* monoclinic Sr2Mg6Al (#12): DFT (r2SCAN) (ρλ)_max (worst transport axis) 24.0 ×10⁻¹⁶ Ω m²
* monoclinic Ag3O4 (#14): DFT (r2SCAN) (ρλ)_max (worst transport axis) 48.7 ×10⁻¹⁶ Ω m², current spin polarization 1 %